[band alignment in G0W0 (on r2SCAN's bands)] GaNaO2 [Pna2_1], (010) surface, atoms: as cut: IP (G0W0) = 8.39 eV, electron affinity χ at the G_0W_0 level = 2.56 eV
[band alignment in G0W0 (on r2SCAN's bands)] zinc-blende MgTe, (110) surface, against: CdTe: IP (G0W0) = 7.28 eV, electron affinity χ at the G_0W_0 level = 3.16 eV, ΔEc relative to CdTe (G0W0, most stable surface) = 1.33 eV, Ev(CdTe) − Ev (G0W0, lowest-energy facet) = 0.98 eV, limiting energy barrier from CdTe calculated with one-shot GW = 0.98 eV
[band alignment in G0W0 (on r2SCAN's bands)] Sn2Lu2O7 [Fd-3m], (110) surface (remark: a learned potential puts a cut that couldn't be used 0.45 J/m² lower): IP (G0W0) = 7.46 eV, electron affinity χ of the lowest-energy surface from G_0W_0 = 2.43 eV
[band alignment in G0W0 (on r2SCAN's bands)] AlYO3 perovskite, (100) surface (remark: about 0.4 eV less on a face of like energy): IP (G0W0) = 8.62 eV, electron affinity χ of the lowest-energy surface from G_0W_0 = 0.24 eV
[band alignment in G0W0 (on r2SCAN's bands)] ScGaO3 [P63cm], (11-20) surface: IP (G0W0) = 8.03 eV, electron affinity χ of the lowest-energy surface from G_0W_0 = 2.46 eV
[band alignment in G0W0 (on r2SCAN's bands)] MgTeO4 [P2_1/c], (011) surface: IP (G0W0) = 9.75 eV, electron affinity χ at the G_0W_0 level = 5.56 eV
[band alignment in G0W0 (on r2SCAN's bands)] LiSbF6 [Fm-3m], (100) surface: IP (G0W0) = 13.95 eV, electron affinity χ of the lowest-energy surface from G_0W_0 = 3.23 eV
[band alignment in G0W0 (on r2SCAN's bands)] double perovskite MgPb2TeO6 [Fm-3m], (110) surface (remark: about 1.2 eV less on a face of like energy; the crystal distorts in a learned potential): IP (G0W0) = 7.53 eV, electron affinity χ of the lowest-energy surface from G_0W_0 = 2.83 eV
[G0W0@r2SCAN, with the vacuum from r2SCAN] MgSrBaTeO6 [F-43m], (111) surface (remark: from the mean of two faces 0.5 eV apart): IP (G0W0) = 5.78 eV, electron affinity χ at the G_0W_0 level = 0.70 eV
[G0W0@r2SCAN, with the vacuum from r2SCAN] LiSi2N3 [Cmc2_1], (110) surface, atoms: as cut: IP (G0W0) = 6.83 eV, electron affinity χ at the G_0W_0 level = -0.60 eV
[band alignment in G0W0 (on r2SCAN's bands)] Ga7BN8 [Cm], (001) surface (remark: from the mean of two faces 0.4 eV apart): IP (G0W0) = 7.04 eV, electron affinity χ at the G_0W_0 level = 3.31 eV
[band alignment in G0W0 (on r2SCAN's bands)] BeGeN2 [Pna21], (010) surface: IP (G0W0) = 7.60 eV, electron affinity χ of the lowest-energy surface from G_0W_0 = 2.10 eV